Calculations on trigonal ordered Mg0.5Zn0.5Se [P3m1, trigonal] (-1.6% biaxial strain in the (0001) plane) with PET-MAD-S 1.6 (machine-learned potential) yield an average volume per atom of 24.0 Å3/atom.
With MACE-MPA-0 (machine-learned potential), we obtain for orthorhombic Fe4Mn [Fmmm, orthorhombic] an average volume per atom of 11.5 Å3/atom.
With PBEsol, we obtain for CuInB2C2 [P-3m1] an average volume per atom of 10.1 Å3/atom.
Calculations on orthorhombic Ti4VCN4 [Immm, orthorhombic] (+1.6% biaxial strain in the (001) plane) with MACE-MPA-0 (machine-learned potential) yield an average volume per atom of 9.6 Å3/atom.